Calculations on NiCa₂N₂ in #12 (+0.5% uniaxial strain along [010]) with HISS (remark: doubtful) yield a calculated band gap of 0.89 eV.

Calculations on Mo₂V₃NbSi₂ in #25 (+1.5% uniaxial strain along [010], other dimensions held) with hybrid DFT (HSE06) yield a calculated band gap of 0.00 eV.

Calculations on SmNaRb₂Cl₆ in #225 with DFT (r2SCAN) yield a calculated band gap of 0.00 eV.

Calculations on InB₃P₄ in #156 with SOGGA yield a calculated band gap of 0.00 eV.

With GW (G0W0@PBEsol), we obtain for BaP₂O₄H₄ in #68 (-0.5% uniaxial strain along [001]) a calculated band gap of 7.51 eV.

With DFT (r2SCAN), we obtain for Al6BAs7 in R3m (+0.75% biaxial strain in the (0001) plane) a calculated band gap of 0.56 eV.

Calculations on AsSF in P21 with HISS yield a calculated band gap of 3.44 eV.

Calculations on Hf4ZrSSe9 in P3m1 with HSE06+D3(BJ) yield a calculated band gap of 0.81 eV.

With r2SCAN+SOC, we obtain for Cd2WMoN4 in P-6m2 a calculated band gap of 0.00 eV.

Measurements on unstrained PdTe2 (C6, P-3m1) find a band gap of 0 eV (a metal, no gap). Calculations on CdI2-type PdTe₂ (-1.5% biaxial strain in the (10-10) plane) with DFT (PBEsol) yield a calculated band gap of 0.00 eV.

With hybrid DFT (HSE06), we obtain for AgScSe₂ in #164 (+0.75% biaxial strain in the (10-10) plane) a calculated band gap of 1.54 eV.

With OFR2, we obtain for Ga₃Zr in #139 a calculated band gap of 0.00 eV.

With HISS, we obtain for Pd₄Ni₃Fe₂ in #12 a calculated band gap of 0.00 eV.

With r2SCAN+rVV10, we obtain for Ag₃Cr in #221 a calculated band gap of 0.00 eV.

With HSE06@PBE, we obtain for AlBN2 in P-4m2 (-3% biaxial strain in the (110) plane) a calculated band gap of 3.80 eV.

Calculations on GaPb₂NaO₄ in #121 (on the lattice of NaCd2GaO4) with HSE12 yield a calculated band gap of 1.80 eV.

With hybrid DFT (HSE06), we obtain for Mg2Ge2Sb3P in C2 a calculated band gap of 1.17 eV.

With DFT (PBEsol), we obtain for Al₂SbBi in #115 (on the lattice of Ga2SbBi) a calculated band gap of 0.62 eV.

With hybrid DFT (HSE06), we obtain for Mg2RhAu3Zn10 in Cm a calculated band gap of 0.00 eV.

With hybrid DFT (HSE06), we obtain for SrCaSTe in #160 a calculated band gap of 2.32 eV.

Calculations on FeLuNO in #123 with HSEsol (remark: doubtful) yield a calculated band gap of 0.85 eV.

With hybrid DFT (HSE06), we obtain for Ti₂HfC₂ in #156 (at 2.5 GPa) a calculated band gap of 0.00 eV.

Calculations on C₃H₃N₇O₃ in #2 (+1.6% biaxial strain in the (100) plane, other dimensions held) with HSE06+D3 yield a calculated band gap of 4.46 eV.

With r2SCAN+rVV10, we obtain for a sheet of SnGeBi₄Se₈ (+4% biaxial strain in its plane) a calculated band gap of 0.00 eV.